CeRh (Cmcm): theory against experiment

Band gap: calculated: PBE 0.00 eV; r²SCAN 0.00 eV | expt.: 0 eV (a metal, no gap)